Within r2SCAN+rVV10, Tl4SnSe2S2 [P-1] is found to have a formation enthalpy of -0.48 eV atom⁻¹.
Within r2SCAN+U, BaSrFe4O8 [P-31m] is found to have a formation enthalpy of -2.17 eV atom⁻¹.